Simulation summary

Within DFT-r2SCAN, Si substituting for C at the Si-core 90° basal Shockley partial dislocation in SiC (space group P6_3mc, #186) (4H polytype, Burgers vector 1/3⟨1-100⟩, line along ⟨11-20⟩, glide plane (0001), core structure: glide set, with the single-period reconstruction, one defect per 12.3 Å of line) is found to have a distance between Si and its closest neighboring atom at the core, charge 0 of 2.18 Å, a net atomic charge of Si at the dislocation core from Löwdin population analysis, charge state 0 of -0.24 e, a distance of the lowest-energy site from the dislocation core centre, charge state 0 of 2.3 Å and an excess Voronoi cell volume in the defect-free core at its preferred segregation site (charge state 0) of 12.9 %.
Si_Ti at the unstable stacking fault along the 1/3[-12-10] slip path on (10-10) in Ti (space group P6_3/mmc, #194) was studied in DFT-r2SCAN (remark: this method probably overstates the magnetism), where its d_NN(Si), site closest to fault plane equals 2.716 Å and its shortest interatomic distance to Si at a site far from the fault equals 2.784 Å.